Pd2Sn2Te7Se (space group P1) was studied in HSE (remark: doubtful: it includes the strain energy of another functional's geometry), where its mixing energy relative to PdSnSe4 and PdSnTe4 in the P21/c structure equals -2.857 meV per atom.
PdSnTeSe3 (space group P21) was studied in HSE (remark: doubtful: it includes the strain energy of another functional's geometry), where its mixing energy relative to PdSnSe4 and PdSnTe4 in the P21/c structure equals -28.20 meV per atom.